Task: estimate the rev-vdW-DF2 result for the band of the rock of CH3 bonded to C (mixed with the rock of CH2 bonded to C and O; the 3rd highest in wavenumber of 3 such; 3 modes per cell) at the reacting site after the step O-H* + Hf(OEt)4 → O-Hf(OEt)3* + EtOH on alpha-cristobalite SiO2 (101) surface carrying 4.9 × 10¹⁴ single silanols/cm² (in-plane cell area of 1.6 nm²) (remark: not checked against measurements; the product may have lower forms).
Answer: IR intensity per cell with the field normal to the surface 0.4 km/mol